First-principles data

With DFT (r2SCAN), we obtain for an unsupported (110) film with a thickness of 1.46 nm, made of OsSi in Pm-3m (7-layer slab at 300 K, current in the [001] direction, from site projections within atomic spheres) a relative contribution of atomic layer 7 from the top (osmium and silicon) to the ballistic conductance of 25.6 %.
With DFT (r2SCAN), we obtain for an unsupported (110) film with a thickness of 3.95 nm, made of Ir in Fm-3m (29-layer slab at 300 K, current in the [1-10] direction, from site projections within atomic spheres) (remark: a lower magnetic state may have been missed) a ballistic conductance projected onto layer 7 from the top, normalized to the total of 3.4 %, a ballistic conductance projected onto layer 8 from the top, normalized to the total of 3.3 %, a ballistic conductance projected onto layer 9 from the top, normalized to the total of 3.3 %, a ballistic conductance projected onto layer 10 from the top, normalized to the total of 3.5 %, a ballistic conductance projected onto layer 11 from the top, normalized to the total of 3.3 % and a ballistic conductance projected onto layer 12 from the top, normalized to the total of 3.4 %.
With DFT (r2SCAN), we obtain for an unsupported (0001) film with a thickness of 1.28 nm, made of WC in P-6m2 (thickness 9 atomic layers, two W-terminated surfaces, plus an ordered top-side F adlayer, areal density 6.8 at./nm², T = 300 K, I ∥ [11-20], resolved by atomic-sphere weights) a fraction of the ballistic conductance carried by the adsorbed F atoms of 0.6 %, a fraction of the ballistic conductance carried by layer 1 from the top (W) of 25.6 %, a fraction of the ballistic conductance carried by layer 2 from the top (C) of 0.7 %, a fraction of the ballistic conductance carried by layer 3 from the top (W) of 14.0 %, a fraction of the ballistic conductance carried by layer 4 from the top (C) of 0.2 % and a fraction of the ballistic conductance carried by layer 5 from the top (W) of 13.7 %.
With DFT (r2SCAN), we obtain for an unsupported (111) film with a thickness of 3.12 nm, made of Al2Au in Fm-3m (27 atomic layers thick, Al surface and Au subsurface layers 0.87 Å apart on each side before relaxation, [10-1] transport at 300 K, resolved by projection onto atom-centered spheres) a fraction of the ballistic conductance carried by layer 13 from the top (Al) of 1.8 % and a fraction of the ballistic conductance carried by layer 14 from the top (Au) of 6.4 %.
With DFT (r2SCAN), we obtain for a free-standing 0.7 nm thick (001) film of Pt2Si in I4/mmm (5 atomic layers, both faces Si-terminated, 300 K, current along [010], by projection on atomic spheres) a fraction of the ballistic conductance carried by layer 1 from the top (Si) of 10.8 %, a fraction of the ballistic conductance carried by layer 2 from the top (Pt) of 37.6 % and a fraction of the ballistic conductance carried by layer 3 from the top (Si) of 3.2 %.
Calculations on an unsupported (111) film with a thickness of 0.68 nm, made of Pt in Fm-3m (slab of 3 atomic layers, ordered O adlayer (7.5 atoms/nm²) on the top surface, 300 K, transport along [10-1], projected onto atomic spheres) with DFT (PBEsol) yield a fraction of the ballistic conductance carried by the adsorbed O atoms of 2.5 %, a ballistic conductance projected onto layer 1 from the top, normalized to the total of 21.9 %, a ballistic conductance projected onto layer 2 from the top, normalized to the total of 41.7 % and a ballistic conductance projected onto layer 3 from the top, normalized to the total of 33.8 %.
Calculations on an unsupported (111) film with a thickness of 0.76 nm, made of CoSi in P213 (top surface Co-terminated (cut 0.71 Å above the next Si layer), bottom surface different, 12 atomic layers, ordered Cl coverage of 3 nm⁻² on top only, 300 K, I ∥ [10-1], atomic-sphere projected) with DFT (r2SCAN) (remark: magnetic here, unlike the bulk, perhaps spuriously; functionals differ widely on its moments) yield a fraction of the ballistic conductance carried by layer 6 from the top (Si) of 3.1 %, a fraction of the ballistic conductance carried by layer 7 from the top (Co) of 24.3 %, a fraction of the ballistic conductance carried by layer 8 from the top (Si) of 0.8 %, a fraction of the ballistic conductance carried by layer 9 from the top (Co) of 6.7 %, a fraction of the ballistic conductance carried by layer 10 from the top (Si) of 3.7 % and a fraction of the ballistic conductance carried by layer 11 from the top (Co) of 20.8 %.
Calculations on an unsupported (001) film with a thickness of 1.75 nm, made of Ni2Si in Pnma (30 atomic layers thick, Ni surface and Si subsurface layers 0.64 Å apart on each side before relaxation, [010] transport at 300 K, resolved by projection onto atom-centered spheres) with DFT (r2SCAN) yield a fraction of the ballistic conductance carried by layer 7 from the top (Ni) of 5.0 %, a fraction of the ballistic conductance carried by layer 8 from the top (Si) of 0.7 %, a fraction of the ballistic conductance carried by layer 9 from the top (Ni) of 4.6 %, a fraction of the ballistic conductance carried by layer 10 from the top (Ni) of 4.6 %, a fraction of the ballistic conductance carried by layer 11 from the top (Si) of 0.7 % and a fraction of the ballistic conductance carried by layer 12 from the top (Ni) of 4.7 %.
Calculations on an unsupported (0001) film with a thickness of 0.65 nm, made of Os in P63/mmc (slab of 3 atomic layers, ordered O adlayer (7.7 atoms/nm²) on the top surface, 300 K, transport along [11-20], projected onto atomic spheres) with DFT (r2SCAN) yield a fraction of the ballistic conductance carried by the adsorbed O atoms of 2.5 %, a ballistic conductance projected onto layer 1 from the top, normalized to the total of 30.0 %, a ballistic conductance projected onto layer 2 from the top, normalized to the total of 27.6 % and a ballistic conductance projected onto layer 3 from the top, normalized to the total of 40.0 %.
Calculations on an unsupported (010) film with a thickness of 4.28 nm, made of TiSi2 in Cmcm (31 atomic layers thick, Si surface and Ti subsurface layers 1.99 Å apart on each side before relaxation, [100] transport at 300 K, resolved by projection onto atom-centered spheres) with DFT (r2SCAN) yield a fraction of the ballistic conductance carried by layer 31 from the top (Si) of 6.2 %.
Calculations on an unsupported (111) film with a thickness of 3.04 nm, made of ZrN in Fm-3m (23-atomic-layer slab, Zr termination on both surfaces, 300 K, current ∥ [10-1], atomic-sphere projection) with DFT (r2SCAN) (remark: magnetic here, unlike the bulk, perhaps spuriously; functionals differ widely on its moments) yield a fraction of the ballistic conductance carried by layer 7 from the top (Zr) of 6.4 %, a fraction of the ballistic conductance carried by layer 8 from the top (N) of 1.7 %, a fraction of the ballistic conductance carried by layer 9 from the top (Zr) of 7.7 %, a fraction of the ballistic conductance carried by layer 10 from the top (N) of 1.7 %, a fraction of the ballistic conductance carried by layer 11 from the top (Zr) of 7.5 % and a fraction of the ballistic conductance carried by layer 12 from the top (N) of 1.7 %.
Calculations on an unsupported (100) film with a thickness of 3.08 nm, made of TaN in Fm-3m (14-layer slab at 300 K, current in the [011] direction, from site projections within atomic spheres) with DFT (r2SCAN) (remark: partly reconstructed from the ideal cut) yield a relative contribution of atomic layer 7 from the top (tantalum and nitrogen) to the ballistic conductance of 7.3 %.
Calculations on an unsupported (110) film with a thickness of 1.6 nm, made of Ta2Si in I4/mcm (15 atomic layers thick, Ta surface and Si subsurface layers 0.75 Å apart on each side before relaxation, [1-1-1] transport at 300 K, resolved by projection onto atom-centered spheres) with DFT (r2SCAN) yield a fraction of the ballistic conductance carried by layer 13 from the top (Ta) of 5.9 %, a fraction of the ballistic conductance carried by layer 14 from the top (Si) of 2.3 % and a fraction of the ballistic conductance carried by layer 15 from the top (Ta) of 9.5 %.
With DFT (r2SCAN), we obtain for an unsupported (101) film with a thickness of 2 nm, made of ZrAl3 in I4/mmm (D0_23 structure, 41-layer slab, both surfaces Al-terminated, cut plane 0.49 Å above the next Al layer, T = 300 K, current along [010], projected onto atomic spheres) a fraction of the ballistic conductance carried by layer 7 from the top (Al) of 0.8 %, a fraction of the ballistic conductance carried by layer 8 from the top (Al) of 1.0 %, a fraction of the ballistic conductance carried by layer 9 from the top (Al) of 0.6 %, a fraction of the ballistic conductance carried by layer 10 from the top (Al) of 0.7 %, a fraction of the ballistic conductance carried by layer 11 from the top (Al) of 0.7 % and a fraction of the ballistic conductance carried by layer 12 from the top (Zr) of 6.1 %.
Calculations on an unsupported (100) film with a thickness of 5.08 nm, made of TiN in Fm-3m (24-layer slab at 300 K, current in the [011] direction, from site projections within atomic spheres) with DFT (r2SCAN) yield a relative contribution of atomic layer 1 from the top (titanium and nitrogen) to the ballistic conductance of 3.9 %, a relative contribution of atomic layer 2 from the top (titanium and nitrogen) to the ballistic conductance of 4.5 %, a relative contribution of atomic layer 3 from the top (titanium and nitrogen) to the ballistic conductance of 4.0 %, a relative contribution of atomic layer 4 from the top (titanium and nitrogen) to the ballistic conductance of 4.1 %, a relative contribution of atomic layer 5 from the top (titanium and nitrogen) to the ballistic conductance of 4.2 % and a relative contribution of atomic layer 6 from the top (titanium and nitrogen) to the ballistic conductance of 4.1 %.
With DFT (r2SCAN), we obtain for a freestanding 0.61-nm-diameter nanowire oriented along the [001] direction of PdSi in Pnma (periodic Pd6Si6 cell of 12 atoms, current parallel to the wire at 300 K, weighted by atomic-sphere projections) a fraction of the ballistic conductance carried by undercoordinated atoms of 97.0 %.